First-principles data

K2O4Re (C2/m) by DFT (r2SCAN) => calculated least direct gap 1.23 eV, calculated band gap with spin-orbit coupling 1.09 eV
I6Li2Zr (R-3) by hybrid DFT (HSE06) => calculated least direct gap 2.63 eV, calculated band gap with spin-orbit coupling 2.19 eV, calculated least direct gap with spin-orbit coupling 2.26 eV